Within r2SCAN+rVV10, the etch step (*O)SiF3 + CF4(g) → *OCF3 + SiF4(g) (CF4 breaking the last Si-O back bond; once the site has reacted with 2 HF) on α-cristobalite SiO2(101) with 4.9 F per nm² (1.63 nm² cell) (remark: this method missed its lab check on barriers) is found to have an intrinsic activation barrier (referenced to the adsorbed reactants) of 3.44 eV, an energy of the transition state with respect to the infinitely separated reactants of 3.20 eV, a backward barrier from the surface-bound products of 3.51 eV and an overall activation energy (maximum energy rise from any state to any later state, desorption included) of 3.44 eV. The reaction Si-H* + Hacac → Si-acac* + H2 (Hacac = acetylacetone (enol)) on 2×1-reconstructed Si(100) with both atoms of each dimer terminated by one H apiece (1.18 nm² supercell) was studied in optB88-vdW//r2SCAN+rVV10 (remark: r2SCAN+rVV10 missed its lab check on barriers; a higher saddle may lie on the way), where its ΔE‡ (from the adsorbed state) equals 1.29 eV and its energy of the transition state with respect to the separated reactants equals 0.77 eV.